DFT results

With RPBE on r2SCAN geometries, we obtain for Au on Cu's site in amorphous Cu50Zr50 (mean over sites) (remark: the same calculation in r2SCAN missed its lab check; a learned potential made the glass; some hops end in hardly any well; sites were chosen for an easy hop of the host's atom) a relative activation energy for vacancy hopping vs Cu (barrier difference less binding) of -0.17 eV.
With r²SCAN, we obtain for B substituted at the Cu position in non-crystalline Cu50Ta50 (mean over sites) (remark: this method missed its lab check; a learned potential made the glass; only 1 site gave a value; sites were chosen for an easy hop of the host's atom) a relative activation energy for vacancy hopping vs Cu (barrier difference less binding) of -0.20 eV.